Formula, Symmetry, System, Functional, Remark, Result
"ZrO2 (polar orthorhombic, No. 29) doped with Ca and Nb on 3.12% and 6.25% of the cation sites respectively", -, "fully relaxed, one Zr29Nb2CaO64 SQS, lowest unconstrained polarization switching pathway found for 32 f.u.", DFT (r2SCAN), not checked against measurements, switching barrier E_b 29.3 meV per formula unit
the gas-phase addition Ta((CH3)3CN)(N(CH3)2)3 + SiH2Cl2 → Ta(SiH2ClNC(CH3)3)(N(CH3)2)3Cl, -, -, ωB97X-D3(BJ), -, entropy change at 298 K and 1 bar from the separated reactants to the singlet activated complex of step 1 of 2 -191.6 J/(mol K); vibrational zero-point term in H(TS) − H(separated reactants) for elementary step 1 of 2 along the singlet route 5.6 kJ/mol
oxidation of edge-site SiH-H at its Si-H bond on a Si₁₀ cage cluster capped with H (a model of the silicon (100) surface) by H2O2 in the presence of HF in water, -, "1 mol dm⁻³ preassociated etchant, 3 further water molecules treated explicitly, oxidation in one elementary step", r2SCAN-D4/SMD//B3LYP-D4, this method missed its lab check; the change with temperature is unreliable, log10 of the per-bond transition state theory rate in s⁻¹ at 80 °C with 1 M preformed etchant complex -2.5
amorphous Al2O3 with 7.2 F per nm², -, "O atom (bonded to C and Al, and to Al of the surface) of intact adsorbed AlMe2(OiPr), coverage 0.90 per nm²", r2SCAN+rVV10, "one small patch, and a learned potential made the glass; the surface is metastable, as it has a lower form; a bond of the surface opens", bond length d(O-C) 1.48 Å; bond length d(O-Al) 1.88 Å; bond length between adsorbate O and surface Al 1.82 Å; perpendicular height above the outermost heavy atom of the adsorbate-free substrate 0.3 Å
reaction MoOCl3* + Al* → MoOCl2* + AlCl* on Mo(110) precovered with 14.3 Al per nm², -, slab cell with a surface area of 1.12 nm², harmonic transition-state theory on RPBE//rev-vdW-DF2, "it may split as it lands; may be too fast, as any rise to the separated fragments isn't counted", base-10 logarithm of the per-site forward rate constant in s⁻¹ at 200 °C and unit coverages 4.8; base-10 logarithm of the per-site forward rate constant in s⁻¹ at 300 °C and unit coverages 6.3; base-10 logarithm of the per-site forward rate constant in s⁻¹ at 400 °C and unit coverages 7.4
GaN (P63mc) with Zr on 2.78% of the Ga sites (1.2×10²¹ cm⁻³), -, "periodic array of neutral dopants, at the undoped r2SCAN lattice, no spin-orbit coupling", LAK on r2SCAN geometries, not checked against measurements, "M_rms·V_cell for dopant scattering of electrons (q = 0.61 Å⁻¹, states 1.21 eV from E_c) 18 eV Å³"
N_O-H complex near the a-HfO2/a-In2O3 interface, -, "d_int = 0.6 Å (in a-In2O3, from interface #1)", DFT (r2SCAN), one site in one model; the passivant doesn't stay bonded at the defect; its depth differs with its charge; this method missed its lab check, "O-H bond length, charge state +6 0.975 Å; oxygen–hydrogen harmonic stretching wavenumber, charge state +6 3562 1/cm; anharmonic O-H stretch wavenumber, charge state +6 3341 1/cm; harmonic O–deuterium stretch wavenumber, q = +6 2593 1/cm; ν_anh(O-D), charge +6 2476 1/cm"
GaN (gallium mononitride), -, "substitutional iron on the gallium site adjacent to substitutional sulfur on the nitrogen site, charge 0, spin 2, about Cs symmetry, nucleus: N with 4 Ga at 1.96 to 1.97 Å, 2.8 Å from the atom with the most spin", r2SCAN on HSE06 geometries, -, ¹⁴N quadrupole coupling constant e²qQ/h 0.15 MHz; net spin within the atom's Voronoi cell 0.029 electrons
BN, F-43m, "interstitial Mo, neutral", DFT (r2SCAN), -, on-site force constant of Mo along the softest direction 66.9 eV/Å²; Mo self-force constant in the principal direction of intermediate stiffness 69.7 eV/Å²; Mo self-force constant along the stiffest principal axis 77.5 eV/Å²
reaction Zn(C2H5)2* → Zn(C2H5)* + C2H5* on Ru(0001) precovered with 3.1 Me-amd per nm², -, "1.59 nm² cell, Me-amd: N,N'-dimethylacetamidinate", RPBE//rev-vdW-DF2, any barrier to entering the layer is left out, transition-state energy referenced to the vapor-phase reactant 2.19 eV
"NH2- and NH-covered beta-phase Si3N4(10-10) (4.5 and 4.5 per nm², respectively)", -, "surface N atom (bonded to H and Si, and to W of the adsorbate; level with the adsorbate-free surface's top heavy atom) beside intact adsorbed WF6, coverage 0.76 × 10¹⁴ cm⁻²", r2SCAN ΔSCF on r2SCAN+rVV10 geometries, "its lab check passed, but had no case like this; a bond of the surface opens", "N 1s binding energy (referenced to the vacuum level of the adsorbate-free surface, calibrated to one measured line) 402.01 eV; N 1s binding energy shift relative to the substrate peak 0.66 eV; N 1s core-level shift excluding final-state screening, relative to the same line of the substrate 0.59 eV; N 1s XPS shift due to final-state effects, measured from the substrate's own peak 0.07 eV"
RhCl(PF3)2* dissociation to Rh(PF3)2* + Cl* on B/Rh(211) with 11.2 B atoms/nm², -, slab cell with a surface area of 1.78 nm², harmonic transition-state theory on r2SCAN+rVV10//rev-vdW-DF2, "the same calculation in rev-vdW-DF2 missed its lab check on clean surfaces' barriers; the surface itself rearranges; a bond is so stretched that an adsorbate may be little more than its pieces; it may split as it lands; only an estimate, as no saddle converged; the slab's lower magnetic state isn't used; may be too fast, as any rise to the separated fragments isn't counted", log10 k_fwd (s⁻¹) at 200 °C 10.2; log10 k_fwd (s⁻¹) at 300 °C 10.6; log10 k_fwd (s⁻¹) at 400 °C 10.9
amorphous 3:2:1 indium-gallium-zinc oxide, -, "13 O atoms (those within 4 Å of the defect) at an O vacancy holding one H (charge -1; as H on metal; the missing O was bonded to 2 In and 1 Ga; nearest metals In at 1.9 Å, In at 2.1 Å, Ga at 2.4 Å, Ga at 3.3 Å and Ga at 3.4 Å)", DFT (r2SCAN), "not checked against measurements; a learned potential made the glass; it may ionize in a larger cell; metals trap two of the electrons, and in HSE06 such forms are almost never as stable as charge +1; without the cell's charged background, about 0.2 eV higher per unit of positive charge", "mean O 1s binding energy shift in the initial-state approximation, relative to the same atoms without the defect -0.19 eV"
SnS-type monolayer Pb2SeTe with Pb and Se in the upper half and Pb and Te in the lower half, -, relaxed from a polar initial structure, DFT (PBEsol), not checked against measurements, Z_eff per metal atom over its polar displacement 5.0 e
reaction of the OH⁻ anion with SiF3–NHBH2 (model compound for SiBN) that cleaves the Si–N linkage in water, -, "3 additional explicit waters, etchant concentration 1 mol/L, associative mechanism, alternative to the lowest-energy path located", LC-ωPBE-D3(BJ)/SMD//B3LYP-D4, this method missed its lab check; ωB97M-V's Si-N barriers are far below those from measured etch rates, ΔG‡ at 25 °C (maximum rise in G from the reactants or any prior minimum) 93.6 kJ/mol
(101) surface of α-cristobalite SiO2 with 4.9 Q³ silanols per nm², -, "reaction Sn-O-H* + ZnEt2 → Sn-O-ZnEt* + C2H6 (next cycle's ligand exchange; following O-H* + SnCl4 → O-SnCl3* + HCl and then O-SnCl3* + H2O → O-SnCl2(OH)* + HCl and then O-SnCl2(OH)* + H2O → O-SnCl(OH)2* + HCl and then O-SnCl(OH)2* + H2O → O-Sn(OH)3* + HCl; the grafted Sn is bonded to one O and one OH of the surface), A_cell = 1.63 nm²", transition-state theory on rev-vdW-DF2//r2SCAN+rVV10, r2SCAN+rVV10 missed its lab check on barriers; the starting surface has a lower form, "lg(r/s⁻¹) per vacant site for reaction from the gas phase at 100 °C and 1 Torr 1.7; lg(r/s⁻¹) per vacant site for reaction from the gas phase at 200 °C and 1 Torr 1.5; lg(r/s⁻¹) per vacant site for reaction from the gas phase at 300 °C and 1 Torr 1.4; lg(r/s⁻¹) per vacant site for reaction from the gas phase at 400 °C and 1 Torr 1.4; log10 surface reaction rate constant (s⁻¹, from the adsorbed state, 100 °C) 5.8; log10 surface reaction rate constant (s⁻¹, from the adsorbed state, 200 °C) 7.3"
"unsaturated Ge bond with Ge_2Si back-bonds near the SiO2/Si0.25Ge0.75(001) interface, Si0.25Ge0.75 being strain-free", -, "0.5 Å into the Si0.25Ge0.75 from interface 2, total charge 0, reaction: Ge• + HF → Ge-F + H", RPBE, one path at one site in one model; not checked against measurements, reaction energy ΔE_r with non-interacting reactants and non-interacting products 1.35 eV
ZnSe (F-43m) with P on 1.56% of the Se sites (3.4×10²⁰ cm⁻³), -, "periodic array of neutral dopants, at the undoped r2SCAN lattice", DFT (r2SCAN), not checked against measurements, mean normal strain (ε_xx + ε_yy + ε_zz)/3 on freeing the cell -0.070 %; linear lattice strain per unit dopant concentration -2.04 Å3; calculated change in E_g due only to the lattice strain from the dopants 0.009 eV
"silicon nitride Si-N scission by OH⁻ with N(CH3)4⁺ (aqueous, cluster model Si(NH2)(OH)2-NH2)", -, associative route in 1 M pre-associated etchant with 3 extra explicit solvent waters, ωB97M-V/SMD//B3LYP-D4, this method missed its lab check, "electronic energy of transition state 3, where the silicon–nitrogen bond breaks and hydrogen is transferred, relative to infinitely separated reactants -61.7 kJ/mol; ΔE_elec of the product complex vs. separated reactants -120.9 kJ/mol"
Cu, Fm-3m, "Al-W pair (Al on Cu's site and W on Cu's site), 108-site supercell, 3.55 Å apart, on lattice sites 3.57 Å apart, sharing 4 host neighbours", PBEsol on rescaled r2SCAN geometries, the same calculation in r2SCAN missed its lab check on indium's pairs in Cu and Ag; may not be converged with the k-mesh, binding energy E_b (positive values indicate an attractive interaction) 0.033 eV
adsorbate-free β-Ga2O3(010), -, "N atom (in C2H6N; bonded to 2 C, and to Ga of the surface) of reacted SiH(NMe2)3 (split into C4H12N2Si (on Ga and O), H (on Ga) and C2H6N (on Ga)), coverage 0.73 × 10¹⁴ cm⁻²", PBEsol ΔSCF on r2SCAN+rVV10 geometries, "its lab check passed, but had no case like this; the surface is metastable, as it has a lower form; other products may be lower", "N 1s binding energy (referenced to the vacuum level of the adsorbate-free surface, calibrated to one measured line) 403.78 eV"
reaction cyclo[CCHCHCHCH]* → cyclo[CCCHCHCH]* + H* on Mo/N-terminated β-Mo2N(001), -, -, optB88-vdW//rev-vdW-DF2, the same calculation in rev-vdW-DF2 missed its lab check, barrier height from the adsorbed reactant to the transition state 0.58 eV
solid C12H24B3N3 (SMILES C1CCN2B(C1)N1CCCCB1N1CCCCB21), -, "ordered representation of a disordered molecular crystal, in space group C2/c, primitive cell containing 4 formula units", rev-vdW-DF2, -, mean B–N bond distance 1.445 Å; mean B–C bond distance 1.588 Å; shortest intermolecular d(B···H) 2.40 Å; closest intermolecular H···H contact 1.98 Å; shortest intermolecular d(C···B) 3.46 Å
In2O3 with an amorphous structure, -, "In atom (bonded to 5 O; 3.14 Å from the defect) at interstitial H (charge -1; as a hydroxyl; nearest metals In at 2.5 Å, In at 2.6 Å, In at 2.8 Å, In at 2.8 Å and In at 3.0 Å)", DFT (r2SCAN), "not checked against measurements; a learned potential made the glass; it may ionize in a larger cell; metals trap two of the electrons, and in HSE06 such forms are almost never as stable as charge +1; includes a lasting rearrangement of the glass; without the cell's charged background, about 0.2 eV higher per unit of positive charge; with the core hole its sign may differ", In 1s BE shift (initial state only) vs. mean In BE of the defect-free film 0.07 eV; change in the atom's initial-state In 1s binding energy on introducing the defect 0.26 eV
gas-phase dissociative electron attachment e⁻ + Ge(NHMe)(NEtMe) → Ge(NHMe) + NEtMe⁻, -, -, CCSD(T)//ωB97X-D3(BJ), not checked against measurements, thermochemical reaction threshold ΔE(0 K) 2.49 eV
AlH2I/NiAl(100) (Al-terminated), -, -, RPBE//rev-vdW-DF2, the same calculation in rev-vdW-DF2 missed its lab check on binding energies, adsorption free energy in the harmonic approximation at 200 °C and 10 Pa -0.76 eV; adsorption free energy in the harmonic approximation at 300 °C and 10 Pa -0.49 eV; adsorption free energy in the harmonic approximation at 400 °C and 10 Pa -0.22 eV
amorphous InGaZnO4 with 6.9 OH per nm², -, "O atom (in C4H13N2OTi; bonded to H and Ti; donating an H bond to O) of the adsorbed product of the step O-Ti(NMe2)3* + H2O → O-Ti(NMe2)2(OH)* + HNMe2 (earlier: Ti(NMe2)4 binds at O-H and loses NMe2 as HNMe2), coverage 0.86 per nm²", r2SCAN ΔSCF on r2SCAN+rVV10 geometries, "not checked against measurements; one small patch, and a learned potential made the glass; the surface is metastable, as it has a lower form; the product may have lower forms", ΔBE(O 1s) vs. gas-phase H2O (reference O bonded to 2 H) -4.45 eV; O 1s initial-state shift vs. O bound to 2 H in H2O(g) -0.85 eV; final-state contribution to the O 1s core-level shift relative to O bonded to 2 H in gas-phase H2O -3.60 eV
"metal-insulator-metal stack (monoclinic HfO2(001), Ti3AlC(001) electrodes)", -, "Ti atom (bonded to 1 C at 2.12 Å, 1 Cl at 2.43 Å, 4 Al at 2.64 to 3.09 Å and 1 Hf at 3.24 Å; bonded to the added Cl; in the electrode's outer plane) at Cl on O's site (2.2 Å into the monoclinic HfO2(001) from the electrode's outer plane) in a stack", PBEsol ΔSCF on r2SCAN geometries, atoms' shifts narrowly missed their lab check; one small model of the interface; the stack's own moments are left out, "Fermi-level-referenced Ti 2p3/2 binding energy (calibrated with one measured line) 454.58 eV; Ti 2p XPS chemical shift from the mean line of the electrode interior in the defect-free stack -0.01 eV; Ti 2p binding energy shift due to initial-state effects, relative to the line averaged over the electrode interior before the defect is introduced 0.09 eV; Ti 2p final-state shift vs. the mean peak position in the electrode interior in the absence of the defect -0.10 eV"
clean TiN(100), -, "C atom (bonded to 2 H and O, and to Ti of the surface) of intact adsorbed HCHO, coverage 0.86 × 10¹⁴ cm⁻²", r2SCAN on r2SCAN+rVV10 geometries, -, "C Bader charge (ground state) 0.18 e; Bader charge on core-ionised C, counting the hole's positive charge -0.61 e; adsorbate Bader electron gain in the core-hole state (overstates charge transfer) 0.60"
β2(2×4) reconstruction of otherwise bare InAs(001), -, "reaction AsH2C(CH3)3(g) + Cl* → AsHC(CH3)3* + HCl(g) (exchange with a surface group; the molecule's H atom bonds to the surface group's Cl atom, and the rest of the molecule stays on the surface) at a surface In atom at the trench's edge, neighbouring As capped by H, 2.96 nm² simulation cell", transition-state theory on HSE06-D3(BJ)//r2SCAN+rVV10, not checked against measurements; a lower path may exist; the products lie above the transition state; the saddle may be that of another motion, log10 k_ads→TS (k in s⁻¹) at 400 °C 3.4; log10 k_ads→TS (k in s⁻¹) at 550 °C 5.3; log10 k_ads→TS (k in s⁻¹) at 700 °C 6.6
TiAlN2, I41/amd, "interstitial Br, most stable site, Br taken from HBr with release of H2", RPBE on rescaled r2SCAN geometries, "not checked against measurements; the small cell strains the interstitial, raising its energy", energy of solution ΔE_sol (ZPE not included) 10.00 eV; ΔE_sol (with r2SCAN ZPE correction) 10.02 eV
non-crystalline Ga-Zn oxide of metal composition Ga:Zn = 1:2, -, "Ga atom (bonded to 4 O; 3.39 Å from the defect) at an O vacancy (charge 0; the missing O was bonded to 1 Ga and 3 Zn; nearest metals Ga at 1.4 Å, Zn at 2.0 Å, Zn at 2.4 Å, Zn at 2.5 Å and Ga at 3.4 Å)", LAK on r2SCAN geometries, such values missed their lab check; a learned potential made the glass; includes a lasting rearrangement of the glass, ⁷¹Ga NMR quadrupolar coupling parameter C_Q 7.9 MHz